DFT results

Q: What does r2SCAN+rVV10 give for the band of the rock of CH3 bonded to Si (mixed with the rock of CH3 bonded to Mo and Si; the higher in wavenumber of 2 such; one mode per cell) at the reacting site before the step Cl* + SiMe3* → SiMe3Cl (earlier: SiMe3Cl dissociates at its bond to Cl) on clean (110) surface of molybdenum (slab model with a cell area of 1.1 nm²) (remark: such values missed their lab check in r2SCAN+rVV10)?
A: The harmonic wavenumber is 817 cm-1 and the harmonic wavenumber with D in place of H is 657 cm-1.

Task: estimate the DFT (r2SCAN) result for GaAlAs2 in the P-4m2 structure with 12.5% Be occupancy of the Al sublattice (1.4×10²¹ cm⁻³) (ordered-alloy model without spin-orbit coupling, periodic arrangement of neutral dopant atoms, undoped bulk r2SCAN cell dimensions) (remark: not checked against measurements).
Answer: energy of the conduction valley at Γ relative to the band edge (undoped host) 0.074 eV, change on doping in the energy of the conduction valley at Γ relative to the band edge 0.014 eV, energy of the conduction valley at 0.94 of the way from Γ to M relative to the band edge (undoped host) 0.303 eV and change on doping in the energy of the conduction valley at 0.94 of the way from Γ to M relative to the band edge 0.026 eV

Q: What does r2SCAN on HSE06 geometries give for Ag_Ti in tetragonal SrTiO3 (I4/mcm) (charge -1, spin 1, about C1 symmetry, nucleus: Ti with 6 O at 1.84 to 2.06 Å, 3.9 Å from the atom with the most spin, mean of 3 alike) (remark: hardly checked against measurements for such a metal; some of the distortion may be the host's own; in a test radical the isotropic part was over 25% off the all-electron value)?
A: The isotropic ⁴⁷Ti hyperfine coupling a is -6.61 MHz and the axial ⁴⁷Ti hyperfine coupling b (A∥ = a + 2b) is -1.01 MHz.

Task: estimate the r2SCAN+rVV10 on r2SCAN geometries result for brittle cleavage along a (100) sheet of Zr solutes occupying Ti lattice sites in TiN (Fm-3m) (1 Zr per 4 primitive 2D cells (2.79 nm⁻²), neutral cell, cleavage plane between layers 2.12 Å apart, both faces expose Ti and N) (remark: not checked against measurements).
Answer: change in the relaxed work of separation per Zr atom (its segregation energy from the crystal to the new surface, negative if it embrittles) -0.54 eV, relative change in the relaxed work of separation (from the pure crystal's) -6.8 % and relaxed work of separation (both faces together) 3.34 J/m²

Q: What does B3LYP-D4/C-PCM give for the second transition state in the aqueous cleavage of the Ge-Ge bond of GeH(OH)2-GeH3 (a cluster model of germanium) by F⁻ with NH4⁺ (3 further explicit waters, etchant at 1 mol/L, its parts already together, direct path with no adduct; at this point: H transfer)?
A: The Ge-Ge distance (bond to the leaving group) is 4.202 Å and the magnitude of the imaginary frequency is 1378 cm-1.

Task: estimate the harmonic transition-state theory on RPBE//rev-vdW-DF2 result for the reaction Ni(CH2CHCH2)2* → Ni(CH2CHCH2)(CH2CHCH)* + H* on Si-terminated NiSi2(111) precovered with 5.2 I per nm² (1.15 nm² cell) (remark: may be too fast, as any rise to the separated fragments isn't counted).
Answer: log10 of the reaction probability per collision from the gas (300 °C, if the layer doesn't block it) -19.3

Q: What does DFT (PBEsol) give for the band of the C-C stretch of CH3 bonded to C (mixed with the rock of CH3 bonded to C; one mode per cell) at the reacting site after the step O-H* + Ru(EtCp)2 → O-Ru(EtCp)* + EtCpH on hydroxylated α-Al2O3(0001), with 15.3 bridging OH per nm² (1.4 nm² cell) (remark: the product may have lower forms)?
A: The mean length of the stretching bonds is 1.521 Å.

Task: estimate the PBEsol ΔSCF on r2SCAN+rVV10 geometries result for a C atom (bonded to 3 H and C) of intact adsorbed acetic acid on fluorinated anatase TiO2(101), with 5.2 terminal F and 5.2 bridging F per nm² (coverage 0.86 per nm²) (remark: its lab check passed, but had no case like this).
Answer: core-level C 1s binding energy (from the vacuum level of the adsorbate-free surface, calibrated to one measured line) 291.59 eV